{"formula": "TiVMnCo", "sg": "P4mm", "case": "(110) surface, 8.2 Å film", "xc": "GGA-PBEsol", "density of electronic states g(E) within roughly 0.2 eV on either side of the Fermi level [states/eV per atom]": 0.838, "maximum spin magnetic moment on a single atom [μ_B]": 0.001}
{"formula": "delta′-niobium(III) nitride(10-10) surface", "sg": "P6_3/mmc", "case": "5.2 Å thin film", "xc": "GGA-PBE", "WF [eV]": 3.55, "measured": "NbN (phase not stated): work function 3.92 eV"}
{"formula": "ZrTiGe2Si2(110) surface", "sg": "F222", "case": "11.0 Å thin film", "xc": "rev-vdW-DF2", "density of electronic states g(E) within roughly 0.2 eV on either side of the Fermi level [states/eV per atom]": 0.503}
{"formula": "barium boride (BaB6)", "sg": "R-3m", "case": "+3% biaxial strain in the (111) plane", "xc": "GGA-PBEsol", "lattice parameter a [Å]": 6.186, "lattice parameter c [Å]": 7.239}
{"formula": "Cd3CoS4", "sg": "Amm2", "case": "neutral Co vacancy, 32-atom cell", "xc": "GGA-PBE", "remark": "doubtful: the moment doesn't fit the electron count, so bands are partly filled on this k-mesh", "total magnetic moment per cell [μ_B]": 7.595, "maximum spin magnetic moment on a single atom [μ_B]": 2.009}
{"formula": "WVS4 (tungsten vanadium sulfide)", "sg": "P-6m2", "xc": "PBE+D3(BJ)", "density of electronic states g(E) within roughly 0.4 eV on either side of the Fermi level [states/eV per atom]": 0.295, "near-EF spin polarization [%]": -19.39, "maximum spin magnetic moment on a single atom [μ_B]": 0.694}
{"formula": "alpha-beryllium dichloride", "xc": "r²SCAN+rVV10", "remark": "doubtful: it includes the strain energy of another functional's geometry", "enthalpy of formation [eV per atom]": -1.68, "measured": "formation enthalpy -490.8 kJ/mol (orthorhombic, 298 K)"}
{"formula": "Al3BP4(010) surface", "sg": "Cm", "case": "9.3 Å thin film", "xc": "PBE0@PBE", "calculated bandgap energy [eV]": 2.88}